Calculated properties

Nb2WMn in Fm-3m was studied in DFT-r2SCAN, where its 4d-projected electron count per Nb site in the occupied bands equals 4.3, its E_F-referenced center of mass of the occupied Nb 4d partial DOS equals -2.34 eV, its 5d-projected electron count per W site in the occupied bands equals 5.1, its E_F-referenced center of mass of the occupied W 5d partial DOS equals -2.23 eV, its 3d-projected electron count per Mn site in the occupied bands equals 5.7 and its E_F-referenced center of mass of the occupied Mn 3d partial DOS equals -2.23 eV.

TaRuGa in P-62m was studied in DFT-r2SCAN, where its 4p-projected electron count per Ga site in the occupied bands equals 2.3 and its E_F-referenced center of mass of the occupied Ga 4p partial DOS equals -3.47 eV.

Within DFT-r2SCAN, HfTi3N2 in Amm2 is found to have a 5d-projected electron count per Hf site in the occupied bands of 2.8, an E_F-referenced center of mass of the occupied Hf 5d partial DOS of -2.43 eV, a 3d-projected electron count per Ti site in the occupied bands of 2.7, an E_F-referenced center of mass of the occupied Ti 3d partial DOS of -2.05 eV, a 2p-projected electron count per N site in the occupied bands of 4.1 and an E_F-referenced center of mass of the occupied N 2p partial DOS of -5.33 eV.

La5Bi2O12 in C2/m was studied in DFT-r2SCAN, where its 6p-projected electron count per Bi site in the occupied bands equals 1.1, its E_F-referenced center of mass of the occupied Bi 6p partial DOS equals -5.86 eV, its 2p-projected electron count per O site in the occupied bands equals 4.8 and its E_F-referenced center of mass of the occupied O 2p partial DOS equals -3.42 eV.

Within DFT-r2SCAN, La2Pt3AgAs4 in P-4m2 is found to have a 5d-projected electron count per La site in the occupied bands of 2.1, an E_F-referenced center of mass of the occupied La 5d partial DOS of -3.20 eV, a 4f-projected electron count per La site in the occupied bands of 0.2, an E_F-referenced center of mass of the occupied La 4f partial DOS of -1.95 eV, a 5d-projected electron count per Pt site in the occupied bands of 8.8 and an E_F-referenced center of mass of the occupied Pt 5d partial DOS of -3.97 eV.

Within DFT-r2SCAN, LaHf2Sn in Cmcm is found to have a 5s-projected electron count per Sn site in the occupied bands of 1.3, an E_F-referenced center of mass of the occupied Sn 5s partial DOS of -7.16 eV, a 5p-projected electron count per Sn site in the occupied bands of 3.1 and an E_F-referenced center of mass of the occupied Sn 5p partial DOS of -1.75 eV.

YZrNi4 in F-43m was studied in DFT-r2SCAN, where its 4d-projected electron count per Y site in the occupied bands equals 2.4, its E_F-referenced center of mass of the occupied Y 4d partial DOS equals -2.80 eV, its 4d-projected electron count per Zr site in the occupied bands equals 3.1, its E_F-referenced center of mass of the occupied Zr 4d partial DOS equals -2.60 eV, its 3d-projected electron count per Ni site in the occupied bands equals 8.8 and its E_F-referenced center of mass of the occupied Ni 3d partial DOS equals -2.17 eV.

NiAu2Te2 in Ibam was studied in DFT-r2SCAN, where its 5p-projected electron count per Te site in the occupied bands equals 4.3 and its E_F-referenced center of mass of the occupied Te 5p partial DOS equals -4.07 eV.

Within DFT-r2SCAN, La2FeSn2 in C2/m is found to have a 5d-projected electron count per La site in the occupied bands of 2.2, an E_F-referenced center of mass of the occupied La 5d partial DOS of -1.81 eV, a 4f-projected electron count per La site in the occupied bands of 0.1, an E_F-referenced center of mass of the occupied La 4f partial DOS of -1.36 eV, a 3d-projected electron count per Fe site in the occupied bands of 6.6 and an E_F-referenced center of mass of the occupied Fe 3d partial DOS of -2.88 eV.

NiCoPd2Te6 in R3 was studied in DFT-r2SCAN, where its 3d-projected electron count per Ni site in the occupied bands equals 8.8, its E_F-referenced center of mass of the occupied Ni 3d partial DOS equals -2.42 eV, its 3d-projected electron count per Co site in the occupied bands equals 7.9, its E_F-referenced center of mass of the occupied Co 3d partial DOS equals -1.91 eV, its 4d-projected electron count per Pd site in the occupied bands equals 9.2 and its E_F-referenced center of mass of the occupied Pd 4d partial DOS equals -3.80 eV.

BaIr4Ge6 in Fmm2 was studied in DFT-r2SCAN, where its 4p-projected electron count per Ge site in the occupied bands equals 2.7 and its E_F-referenced center of mass of the occupied Ge 4p partial DOS equals -4.05 eV.

Within DFT-r2SCAN, K2SrPbO4 in P2/m is found to have a 3p-projected electron count per K site in the occupied bands of 6.0, an occupied K 3p band centre relative to the VBM of -12.21 eV, a 6s-projected electron count per Pb site in the occupied bands of 1.1, an occupied Pb 6s band centre relative to the VBM of -6.25 eV, a 6p-projected electron count per Pb site in the occupied bands of 1.0 and an occupied Pb 6p band centre relative to the VBM of -2.42 eV.

Within DFT-r2SCAN, Ba3Sr3Ca8 in C2/m is found to have a 5p-projected electron count per Ba site in the occupied bands of 6.0 and an occupied Ba 5p band centre relative to the VBM of -14.54 eV.

CsRb3Np2S6 in C2/m was studied in r²SCAN+rVV10, where its 5p-projected electron count per Cs site in the occupied bands equals 6.0, its occupied Cs 5p band centre relative to the VBM equals -7.70 eV, its 4p-projected electron count per Rb site in the occupied bands equals 6.0, its occupied Rb 4p band centre relative to the VBM equals -10.87 eV, its 6d-projected electron count per Np site in the occupied bands equals 2.3 and its 5f-projected electron count per Np site in the occupied bands equals 3.9.

LaNiPO in P4/nmm was studied in DFT-r2SCAN, where its 5d-projected electron count per La site in the occupied bands equals 1.4, its E_F-referenced center of mass of the occupied La 5d partial DOS equals -4.14 eV, its 4f-projected electron count per La site in the occupied bands equals 0.2, its E_F-referenced center of mass of the occupied La 4f partial DOS equals -3.29 eV, its 3d-projected electron count per Ni site in the occupied bands equals 8.8 and its E_F-referenced center of mass of the occupied Ni 3d partial DOS equals -2.54 eV.

Within DFT-r2SCAN, SmAgAs2 in P4/nmm is found to have a 5d-projected electron count per Sm site in the occupied bands of 2.2, a 4d-projected electron count per Ag site in the occupied bands of 9.8, an E_F-referenced center of mass of the occupied Ag 4d partial DOS of -4.67 eV, a 4s-projected electron count per As site in the occupied bands of 1.6, an E_F-referenced center of mass of the occupied As 4s partial DOS of -10.62 eV and a 4p-projected electron count per As site in the occupied bands of 3.7.

Within DFT-r2SCAN, Ca2PtCuAl4 in Amm2 is found to have a 5d-projected electron count per Pt site in the occupied bands of 9.1, an E_F-referenced center of mass of the occupied Pt 5d partial DOS of -4.18 eV, a 3d-projected electron count per Cu site in the occupied bands of 9.7, an E_F-referenced center of mass of the occupied Cu 3d partial DOS of -3.77 eV, a 3p-projected electron count per Al site in the occupied bands of 2.5 and an E_F-referenced center of mass of the occupied Al 3p partial DOS of -2.86 eV.

Within DFT-r2SCAN, Y4CuPSe2 in P2/m is found to have a 4p-projected electron count per Se site in the occupied bands of 4.6 and an E_F-referenced center of mass of the occupied Se 4p partial DOS of -4.55 eV.

Bi2CoPd3O8 in P-1 was studied in r²SCAN+U, where its 6s-projected electron count per Bi site in the occupied bands equals 1.8, its E_F-referenced center of mass of the occupied Bi 6s partial DOS equals -9.03 eV, its 6p-projected electron count per Bi site in the occupied bands equals 1.4, its E_F-referenced center of mass of the occupied Bi 6p partial DOS equals -4.16 eV, its 3d-projected electron count per Co site in the occupied bands equals 7.2 and its E_F-referenced center of mass of the occupied Co 3d partial DOS equals -2.59 eV.

Within r²SCAN+rVV10, K2TiSeS2 in Cmcm is found to have a 3p-projected electron count per S site in the occupied bands of 4.9 and an occupied S 3p band centre relative to the VBM of -2.30 eV.

Within DFT-r2SCAN, GdTc2P2 in I4/mmm is found to have a 5d-projected electron count per Gd site in the occupied bands of 2.1, an E_F-referenced center of mass of the occupied Gd 5d partial DOS of -2.93 eV, a 4f-projected electron count per Gd site in the occupied bands of 7.1, an E_F-referenced center of mass of the occupied Gd 4f partial DOS of -5.28 eV, a 4d-projected electron count per Tc site in the occupied bands of 6.4 and an E_F-referenced center of mass of the occupied Tc 4d partial DOS of -2.54 eV.

CuAlP2Se6 in R3 was studied in r²SCAN+rVV10, where its 3d-projected electron count per Cu site in the occupied bands equals 9.8, its occupied Cu 3d band centre relative to the VBM equals -1.45 eV, its 3p-projected electron count per Al site in the occupied bands equals 1.8, its 3p-projected electron count per P site in the occupied bands equals 3.0, its 4p-projected electron count per Se site in the occupied bands equals 4.4 and its occupied Se 4p band centre relative to the VBM equals -2.75 eV.

Sn4AsTe3 in P4/mmm was studied in r²SCAN+rVV10, where its 5s-projected electron count per Sn site in the occupied bands equals 1.8, its E_F-referenced center of mass of the occupied Sn 5s partial DOS equals -6.27 eV, its 5p-projected electron count per Sn site in the occupied bands equals 2.0, its 4s-projected electron count per As site in the occupied bands equals 1.7, its E_F-referenced center of mass of the occupied As 4s partial DOS equals -10.41 eV and its 4p-projected electron count per As site in the occupied bands equals 3.6.

Within r²SCAN+rVV10, C17H11ClO2 in P21 is found to have a 2p-projected electron count per C site in the occupied bands of 2.7, an occupied C 2p band centre relative to the VBM of -4.97 eV, a 1s-projected electron count per H site in the occupied bands of 0.7, an occupied H 1s band centre relative to the VBM of -6.02 eV, a 2p-projected electron count per O site in the occupied bands of 4.4 and an occupied O 2p band centre relative to the VBM of -4.77 eV.

Within DFT-r2SCAN, MnFeGa in Pnma is found to have a 3d-projected electron count per Mn site in the occupied bands of 5.7, an E_F-referenced center of mass of the occupied Mn 3d partial DOS of -2.51 eV, a 3d-projected electron count per Fe site in the occupied bands of 6.8, an E_F-referenced center of mass of the occupied Fe 3d partial DOS of -2.41 eV, a 4s-projected electron count per Ga site in the occupied bands of 1.3 and an E_F-referenced center of mass of the occupied Ga 4s partial DOS of -7.29 eV.

Zr4AgAuN2 in Amm2 was studied in DFT-r2SCAN, where its 2p-projected electron count per N site in the occupied bands equals 4.1 and its E_F-referenced center of mass of the occupied N 2p partial DOS equals -5.16 eV.

BaCaAu2Ga2 in P-3m1 was studied in DFT-r2SCAN, where its 5p-projected electron count per Ba site in the occupied bands equals 6.0, its E_F-referenced center of mass of the occupied Ba 5p partial DOS equals -13.87 eV, its 5d-projected electron count per Au site in the occupied bands equals 9.7, its E_F-referenced center of mass of the occupied Au 5d partial DOS equals -4.71 eV, its 4s-projected electron count per Ga site in the occupied bands equals 1.6 and its E_F-referenced center of mass of the occupied Ga 4s partial DOS equals -6.06 eV.

La5Al2Te2 in Cmce was studied in r²SCAN+rVV10, where its 5s-projected electron count per Te site in the occupied bands equals 1.6, its E_F-referenced center of mass of the occupied Te 5s partial DOS equals -11.97 eV, its 5p-projected electron count per Te site in the occupied bands equals 4.4 and its E_F-referenced center of mass of the occupied Te 5p partial DOS equals -3.76 eV.

Within DFT-r2SCAN, PdAu3Zn2 in C2/m is found to have a 4d-projected electron count per Pd site in the occupied bands of 9.6, an E_F-referenced center of mass of the occupied Pd 4d partial DOS of -2.62 eV, a 5d-projected electron count per Au site in the occupied bands of 9.8, an E_F-referenced center of mass of the occupied Au 5d partial DOS of -4.65 eV, a 3d-projected electron count per Zn site in the occupied bands of 10 and an E_F-referenced center of mass of the occupied Zn 3d partial DOS of -7.54 eV.

Within r²SCAN+U, MoSiP3O11 in R-3c is found to have a 4d-projected electron count per Mo site in the occupied bands of 4.0, an occupied Mo 4d band centre relative to the VBM of -2.39 eV, a 3p-projected electron count per Si site in the occupied bands of 0.9, an occupied Si 3p band centre relative to the VBM of -7.75 eV, a 3p-projected electron count per P site in the occupied bands of 1.1 and an occupied P 3p band centre relative to the VBM of -7.02 eV.

Within r²SCAN+rVV10, C9H10BrNO4S in P-1 is found to have a 2p-projected electron count per N site in the occupied bands of 3.8, an occupied N 2p band centre relative to the VBM of -4.43 eV, a 3p-projected electron count per S site in the occupied bands of 1.5, an occupied S 3p band centre relative to the VBM of -6.99 eV, a 4p-projected electron count per Br site in the occupied bands of 5.0 and an occupied Br 4p band centre relative to the VBM of -2.14 eV.

Within r²SCAN+rVV10, Ca2(CN2)I2 in C2/m is found to have a 2p-projected electron count per C site in the occupied bands of 1.9, an occupied C 2p band centre relative to the VBM of -5.06 eV, a 2p-projected electron count per N site in the occupied bands of 4.1, an occupied N 2p band centre relative to the VBM of -3.33 eV, a 5p-projected electron count per I site in the occupied bands of 5.7 and an occupied I 5p band centre relative to the VBM of -1.25 eV.